F5OPRb2 (I4mm, no. 107) was studied in HSE, where its calculated minimum direct energy gap equals 6.70 eV and its calculated energy gap including spin-orbit interaction equals 6.69 eV.
Within HSE, H6LiRb2Rh (P-3m1, no. 164) is found to have a calculated minimum direct energy gap of 4.68 eV and a calculated energy gap including spin-orbit interaction of 4.59 eV.
Sr3Ti2VO9 (C2/m) was studied in HSE, where its calculated minimum direct energy gap equals 2.16 eV.
Within HSE, Cd2Rb2SrTe4 (C2/m, no. 12) is found to have a calculated minimum direct energy gap of 2.18 eV, a calculated energy gap including spin-orbit interaction of 1.96 eV and a calculated lowest direct bandgap including spin-orbit interaction of 1.96 eV.